| crystal | space group | case | method | remark | result |
|---|---|---|---|---|---|
| Ni3N | P-6m2 | - | r²SCAN | - | K0 209 GPa |
| V2CPb | P63/mmc | - | r²SCAN | - | density of electronic states g(E) within roughly 0.2 eV on either side of the Fermi level 0.550 states/eV per atom |
| RhNi4Al5 | P4/mmm | - | HSE06 | doubtful: it includes the strain energy of another functional's geometry | ΔHf -0.84 eV/atom |
| Zn4SSe2Te | Pmm2 | +1.2% shear strain between [100] and [010] | r²SCAN | - | softest optical mode frequency at q = 0 (negative if unstable) 53.47 cm^-1 |